DFT results

clean (0001) surface of Ru, reaction WF5* → WF4* + F* (further dissociation; following WF6 → WF5* + F*; the grafted W is bonded to three Ru of the surface), 1.01 nm² cell | transition-state theory on rev-vdW-DF2//r2SCAN+rVV10 (remark: not checked against measurements) | log10 k (k in s⁻¹) at 100 °C 11.2 | log10 k (k in s⁻¹) at 200 °C 11.6 | log10 k (k in s⁻¹) at 300 °C 11.9 | log10 k (k in s⁻¹) at 400 °C 12.1